Calculated properties

r2SCAN+U predicts that Sr2GdMoO6 (space group P21/c) has a rms displacement at 298 K (Mo, a) of 0.059 Å, a rms displacement at 298 K (Mo, b) of 0.057 Å, a rms displacement at 298 K (Mo, c) of 0.060 Å, a rms displacement at 298 K (O, a) of 0.090 Å, a rms displacement at 298 K (O, b) of 0.096 Å and a rms displacement at 298 K (O, c) of 0.094 Å.

r2SCAN+rVV10 gives Rb2AgBr3 (space group Pnma) a rms displacement at 298 K (Br, a) of 0.168 Å, a rms displacement at 298 K (Br, b) of 0.165 Å and a rms displacement at 298 K (Br, c) of 0.168 Å.

r2SCAN+rVV10 gives Cs3Na2SnP3 (space group Cmce) a rms displacement at 298 K (Cs, a) of 0.165 Å, a rms displacement at 298 K (Cs, b) of 0.156 Å, a rms displacement at 298 K (Cs, c) of 0.143 Å, a rms displacement at 298 K (Na, a) of 0.130 Å, a rms displacement at 298 K (Na, b) of 0.133 Å and a rms displacement at 298 K (Na, c) of 0.151 Å.

r2SCAN+rVV10 predicts that Mg₂Te₃ (space group C2/c) has a rms displacement at 298 K (Mg, a) of 0.171 Å, a rms displacement at 298 K (Mg, b) of 0.143 Å, a rms displacement at 298 K (Mg, c) of 0.124 Å, a rms displacement at 298 K (Te, a) of 0.150 Å, a rms displacement at 298 K (Te, b) of 0.115 Å and a rms displacement at 298 K (Te, c) of 0.109 Å.

r2SCAN+U gives spiroffite-type Co₂Te₃O₈ a rms displacement at 298 K (O, a) of 0.106 Å, a rms displacement at 298 K (O, b) of 0.107 Å and a rms displacement at 298 K (O, c) of 0.097 Å.

r2SCAN predicts that TbB₃O₆ (space group Pbcn) has a rms displacement at 298 K (O, a) of 0.082 Å, a rms displacement at 298 K (O, b) of 0.088 Å and a rms displacement at 298 K (O, c) of 0.075 Å.

r2SCAN gives ordered MgSn₀.₅Ge₀.₅N₂ (space group Pmn2₁) a rms displacement at 298 K (Ge, a) of 0.057 Å, a rms displacement at 298 K (Ge, b) of 0.058 Å, a rms displacement at 298 K (Ge, c) of 0.058 Å, a rms displacement at 298 K (N, a) of 0.069 Å, a rms displacement at 298 K (N, b) of 0.067 Å and a rms displacement at 298 K (N, c) of 0.070 Å.

r2SCAN+U predicts that double perovskite CoCa₂TeO₆ has a rms displacement at 298 K (Ca, a) of 0.081 Å, a rms displacement at 298 K (Ca, b) of 0.078 Å, a rms displacement at 298 K (Ca, c) of 0.084 Å, a rms displacement at 298 K (Co, a) of 0.070 Å, a rms displacement at 298 K (Co, b) of 0.072 Å and a rms displacement at 298 K (Co, c) of 0.068 Å.

r2SCAN predicts that FeB-type HfB (space group Pnma) has a rms displacement at 298 K (Hf, a) of 0.049 Å, a rms displacement at 298 K (Hf, b) of 0.049 Å, a rms displacement at 298 K (Hf, c) of 0.049 Å, a rms displacement at 298 K (B, a) of 0.064 Å, a rms displacement at 298 K (B, b) of 0.062 Å and a rms displacement at 298 K (B, c) of 0.071 Å.

r2SCAN+rVV10 predicts that GdBa₂Cl₇ (space group P2₁/c) has a rms displacement at 298 K (Ba, a) of 0.136 Å, a rms displacement at 298 K (Ba, b) of 0.114 Å, a rms displacement at 298 K (Ba, c) of 0.112 Å, a rms displacement at 298 K (Gd, a) of 0.110 Å, a rms displacement at 298 K (Gd, b) of 0.101 Å and a rms displacement at 298 K (Gd, c) of 0.103 Å.

r2SCAN predicts that Sc2O2Se (space group P63/mmc) has a rms displacement at 298 K (Sc, c) of 0.067 Å, a rms displacement at 298 K (Sc, perpendicular to c) of 0.066 Å, a rms displacement at 298 K (O, c) of 0.071 Å, a rms displacement at 298 K (O, perpendicular to c) of 0.074 Å, a rms displacement at 298 K (Se, c) of 0.068 Å and a rms displacement at 298 K (Se, perpendicular to c) of 0.069 Å.

r2SCAN gives BiCa₃O₃Cl₃ (space group Pnma) a rms displacement at 298 K (O, a) of 0.105 Å, a rms displacement at 298 K (O, b) of 0.103 Å, a rms displacement at 298 K (O, c) of 0.118 Å, a rms displacement at 298 K (Cl, a) of 0.136 Å, a rms displacement at 298 K (Cl, b) of 0.157 Å and a rms displacement at 298 K (Cl, c) of 0.141 Å.

r2SCAN predicts that FeCa₆N₅ (space group P6₃/mcm) has a rms displacement at 298 K (Ca, c) of 0.088 Å, a rms displacement at 298 K (Ca, perpendicular to c) of 0.091 Å, a rms displacement at 298 K (Fe, c) of 0.079 Å, a rms displacement at 298 K (Fe, perpendicular to c) of 0.074 Å, a rms displacement at 298 K (N, c) of 0.103 Å and a rms displacement at 298 K (N, perpendicular to c) of 0.097 Å.

r2SCAN+rVV10 predicts that PdBaSe₂ (space group Cmcm) has a rms displacement at 298 K (Ba, a) of 0.134 Å, a rms displacement at 298 K (Ba, b) of 0.102 Å, a rms displacement at 298 K (Ba, c) of 0.141 Å, a rms displacement at 298 K (Pd, a) of 0.104 Å, a rms displacement at 298 K (Pd, b) of 0.121 Å and a rms displacement at 298 K (Pd, c) of 0.098 Å.

r2SCAN gives Na₄OI₂ (space group I4/mmm) a rms displacement at 298 K (Na, c) of 0.149 Å, a rms displacement at 298 K (Na, perpendicular to c) of 0.148 Å, a rms displacement at 298 K (O, c) of 0.122 Å, a rms displacement at 298 K (O, perpendicular to c) of 0.109 Å, a rms displacement at 298 K (I, c) of 0.139 Å and a rms displacement at 298 K (I, perpendicular to c) of 0.137 Å.

r2SCAN+U predicts that VK₂Br₂F₄ (space group Fmmm) has a rms displacement at 298 K (K, a) of 0.149 Å, a rms displacement at 298 K (K, b) of 0.170 Å, a rms displacement at 298 K (K, c) of 0.172 Å, a rms displacement at 298 K (V, a) of 0.124 Å, a rms displacement at 298 K (V, b) of 0.150 Å and a rms displacement at 298 K (V, c) of 0.149 Å.